PBEsol+U predicts that rhombohedral BiCu2O6Y in #146 (remark: doubtful: the run may have ended in a false, metastable or unconverged electronic or spin state) has a net magnetization of 0.01 μB per atom.
PET-OMAD-S (machine-learned potential) gives monoclinic GaN2Sc in #10 (-2.4% isotropic strain within the (100) plane) an average volume per atom of 10.0 A^3/atom.
r2SCAN gives hexagonal MoN2Zn in #186 (+3% isotropic strain within the (10-10) plane) a unit-cell parameter c of 11.75 Å, a mass density of 7.171 g/cc, an average nearest-neighbor distance of 2.020 Å, a shortest Zn nearest-neighbour distance of 1.938 Å, a maximum first-shell bond length around zinc of 2.187 Å and a strain perpendicular to the (10-10) plane of -1.567 %.
PBEsol gives BaPtO3 in P63mc a max. Γ phonon freq. (computed cell) of 618.9 cm⁻¹.
HSE06 gives orthorhombic MoTi3 in #74 a theoretical VBM–CBM gap of 0.00 eV.
r2SCAN+SOC predicts that monoclinic SSe2Sn4Te in #12 has a formation energy from the elements of -0.34 eV per atom.
LDA predicts that rhombohedral CsF6Rb2Rh in #148 has a compression modulus of 38 GPa.
LDA predicts that C15 Cr2Ta has a DOS within ~0.2 eV of E_F of 1.064 states/eV per atom.
r2SCAN gives trigonal lanthanum yttrium oxide (LaYO3) in #164 (at a pressure of 2.5 GPa) a dilatation ΔV/V of -1.846 %.
TASK gives CsCuS in P63/mmc a hole effective mass m_h* harmonically averaged over directions of 0.413 m₀.
PBEsol predicts that trigonal AlGa2N3 in #156 (under uniaxial strain of -1.5% in the [0001] direction) has an average volume per atom of 11.0 A^3/atom.
PBEsol gives monoclinic lanthanum dititanate (La2Ti2O7) in #12 a theoretical VBM–CBM gap of 4.04 eV. Measurements on La2Ti2O7 (P21) find an optical gap of 4.0 eV.